| Crystal | Space group | System | Functional | Remark | Result |
|---|---|---|---|---|---|
| GaAg2Ca4 | R-3m | (10-11) slab, 13.1 Å thin film | optPBE-vdW | - | computed VBM–CBM gap 0.00 eV |
| Ti2N2O | Cmc2_1 | - | DFT-r2SCAN | - | heat of formation -2.04 eV/atom |
| CdNa2STe | P3m1 | point defect N_S, 16.7% N doping | DFT-r2SCAN | - | unit-cell edge length a 4.560 Å; lattice constant c 7.200 Å; mean distance between the dopant and its 7 nearest neighbours 2.729 Å; relative variation of the volume per atom -1.654 % |
| ScPd5In4 | P4/mmm | neutral O interstitial, 40-atom cell | DFT-r2SCAN | - | maximum displacement of a host atom from its unrelaxed position 0.597 Å |
| PtZrSSe3 | - | point defect Y_Zr in a sheet, site fraction 1/6 | BLYP | doubtful | work function φ 5.39 eV |
| TiWHf2O8 | Imm2 | - | DFT-HSE06 | - | net magnetization 0.17 μB/atom |
| Ga2In3As3Sb2 | F222 | point defect Fe_Ga, site fraction 1/6 | r2SCAN+rVV10 | doubtful: it includes the strain energy of another functional's geometry | substitution energy 1.58 eV |
| Cd2ZnCuSc3Si2 | Amm2 | - | SevenNet-l3i5 (machine-learned potential) | - | polycrystalline transverse sound velocity 2.416 km/s; θ_D^el 306.9 K |
| Zn3Ni7 | C2/m | - | DFT-PBEsol | - | unit-cell edge length a 12.72 Å; cell length b 3.584 Å; lattice constant c 4.969 Å; calculated density 9.163 g/cm3; average nearest-neighbor distance 2.454 Å; lattice parameter β (conventional cell) 103.8 ° |
| LaOH | F-43m | neutral point defect V_O, cell size N_atoms = 24 | AM05 | - | computed largest energy gap near the Fermi level 2.441 eV; computed occupied-unoccupied gap 0.000 eV |
| wurtz-stannite CdCu2SiS4 | - | point defect Ta_Cu, site fraction 1/8 | Hartree-Fock | - | net spin magnetisation per cell 2 μB; highest spin moment of any atom 1.045 μB |
| AlCdSbS | R3m | - | DFT-HSE06 | - | computed lowest direct bandgap 1.020 eV; hole effective mass (harmonic mean over directions) 0.231 m0 |
| In3Al2N2P3 | Imm2 | (100) surface, 5.6 Å film | CHGNet 0.3.0 (machine-learned potential) | - | γ_surf 0.48 J/m^2 |
| gamma′-AlCu3 | - | point defect Ga_Cu (site 1 of 2), site fraction 1/24 | DFT-r2SCAN | - | substitution energy 0.09 eV |
| MnS2O6F2 (manganese(II) fluorosulfate) | P-3 | nanosheet, 1 ML | r2SCAN+D3(BJ) | doubtful | hole effective mass (harmonic mean over directions) 3.954 m0 |
| quadruple perovskite Cu3Ru4LaO12 | - | point defect S_O, site fraction 1/24 | r2SCAN+rVV10 | - | substitution energy 2.40 eV |